{"formula": "HfWSi4", "sg": "F222", "xc": "MACE-MPA-0 (machine-learned potential)", "shear modulus (Hill average) [GPa]": 111.3, "Young's modulus (Hill average) [GPa]": 278.7, "Poisson's ratio (Hill average)": 0.251, "longitudinal speed of sound in a polycrystal [km/s]": 6.140, "transverse speed of sound in a polycrystal [km/s]": 3.538, "elastic Debye temperature [K]": 476.7}
{"formula": "Y₂Ga₃N₅", "sg": "No. 71", "xc": "PBEsol", "energy of formation [eV per atom]": -0.73}
{"formula": "TiNbRu₂", "sg": "No. 123", "xc": "PET-OMat-S (machine-learned potential)", "lowest optical phonon at the zone centre (negative if imaginary) [cm⁻¹]": 136.2}
{"formula": "W₂MoVS₈", "sg": "No. 25", "case": "-1% isotropic strain within the (010) plane", "xc": "optB88-vdW", "density of states within about 0.4 eV of the Fermi level [states/eV per atom]": 0.240}
{"formula": "ordered W₀.₂₅Mo₀.₇₅Se₀.₂₅Te₁.₇₅", "sg": "No. 156", "xc": "rev-vdW-DF2", "calculated band gap [eV]": 0.45}
{"formula": "HfWN₂", "sg": "No. 187", "case": "+2.4% isotropic strain within the (0001) plane", "xc": "PBE", "lattice constant a [Å]": 3.037, "lattice constant c [Å]": 5.622, "density [g/cm³]": 14.44, "mean distance to the nearest neighbour [Å]": 2.214, "shortest distance from W to its first shell of neighbours [Å]": 2.180, "longest distance from W to its first shell of neighbours [Å]": 2.180}
{"formula": "ordered WSe₀.₅Te₁.₅", "sg": "No. 156", "case": "P3m1 site ordering, fraction of unlike pairs = 7%", "xc": "LDA", "calculated band gap [eV]": 0.71}
{"formula": "GaAl₂P₃", "sg": "No. 156", "xc": "PBE", "static permittivity": 11.2}
{"formula": "BaZrO₃ (barium zirconium oxide)", "sg": "No. 140", "case": "-1.5% axial strain in the [001] direction", "xc": "rigid-ion Morse (force field)", "remark": "doubtful", "energy relative to the unstrained cell [meV/atom]": 3.827, "uniaxial stress, positive in tension [GPa]": -5.680}
{"formula": "MgIn₂Se₄ (magnesium indium selenide)", "case": "2D slab", "xc": "PBEsol", "lattice constant a [Å]": 4.061, "mean distance to the nearest neighbour [Å]": 2.573, "height between the outermost atoms [Å]": 10.13}
{"formula": "Sc4AlN5", "sg": "R-3m", "xc": "PBE", "remark": "doubtful: it includes the strain energy of another functional's geometry", "energy of formation [eV per atom]": -1.79}
{"formula": "CuGaO2", "sg": "P3m1", "xc": "PBE+D3(BJ)", "energy of formation [eV per atom]": -1.04}